{"formula": "Cu₂GaMnTe₄", "sg": "I4̄, no. 82", "case": "Cd-for-Ga substitution, substituted fraction x = 1/4", "xc": "PBEsol", "D(E) averaged from about 0.4 eV below to about 0.4 eV above E_F [states/eV per atom]": 0.345, "DOS spin polarization near E_F [%]": 64.49, "net magnetic moment of the simulation cell (spin only) [Bohr magnetons]": 15, "maximum spin magnetic moment on a single atom [Bohr magnetons]": 3.679}
{"formula": "C₂TaZr", "sg": "P4/mmm, no. 123", "case": "(110) face, film thickness 9.2 Å", "xc": "PBEsol", "D(E) averaged from about 0.2 eV below to about 0.2 eV above E_F [states/eV per atom]": 0.231}
{"formula": "MoSi2-type CuHf₂", "case": "(001) face, film thickness 5.5 Å", "xc": "PBEsol", "work function φ [eV]": 3.9}
{"formula": "MgFeO2", "sg": "R-3m", "case": "(11-20) surface, 4.4 Å film", "xc": "MACE-MPA-0 (machine-learned potential)", "surface energy γ [J/m^2]": 1.6}
{"formula": "Co₂Fe₃Ni", "sg": "P4/mmm, no. 123", "case": "(110) face, film thickness 8.0 Å", "xc": "vdW-DF", "remark": "doubtful: it includes the strain energy of another functional's geometry", "surface energy γ [J/m^2]": 2.0}
{"formula": "NbSSe", "sg": "R3m", "case": "sheet, 3 layers", "xc": "PBE", "D(E) averaged from about 0.2 eV below to about 0.2 eV above E_F [states/eV per atom]": 0.885}
{"formula": "Ca₂O₅STi₂", "sg": "Amm2, no. 38", "xc": "PBE", "remark": "doubtful", "m_e* [m_e]": 0.93}
{"formula": "BaO₆SrTi₂", "sg": "I4mm, no. 107", "xc": "PBEsol", "ΔH_f [eV atom⁻¹]": -3.2}
{"formula": "Li₂SSb₂Se₃", "sg": "P1, no. 1", "case": "neutral Li-on-S antisite, 32-atom simulation cell, with respect to the elemental phases", "xc": "AM05", "remark": "doubtful: it includes the strain energy of another functional's geometry", "defect formation enthalpy ΔH_f [eV]": 1.2}
{"formula": "NiAs-type CrSb", "case": "(112̄0) face, film thickness 4.0 Å", "xc": "LDA", "magnetic moment per atom [μB/atom]": 1.5}
{"formula": "MnSb4", "sg": "C2/m", "case": "(110) surface, 11.8 Å film", "xc": "RPBE", "remark": "doubtful: it includes the strain energy of another functional's geometry", "surface energy γ [J/m^2]": 0.5}
{"formula": "Ge₆S₂SeTe₃", "sg": "P1, no. 1", "case": "P-for-S substitution (site 1 of 2), substituted fraction x = 1/4", "xc": "PBEsol", "lattice parameter along the a axis [Å]": 3.962, "unit-cell parameter b [Å]": 6.794, "length of lattice vector c [Å]": 10.84, "average nearest-neighbor distance at the 3-coordinate dopant site [Å]": 2.519, "ΔV/V (per-atom volumes) [%]": -1.599}